First-principles data

## a-InGaZnO<sub>4</sub> model prepared by cooling at 270 K/ps, O atom (bonded to 2 Ga and 1 Zn; 3.58 Å from the defect) at an O vacancy (charge +2; the missing O was bonded to 3 In and 1 Ga; nearest metals In at 2.0 Å, In at 2.2 Å, Ga at 2.8 Å, In at 2.8 Å and In at 3.5 Å)
HSE06 on r2SCAN geometries results
remark: such values missed their lab check; a learned potential made the glass; the structure isn't a minimum in HSE06; includes a lasting rearrangement of the glass
C_Q (e²qQ/h) of ¹⁷O: 4.60 MHz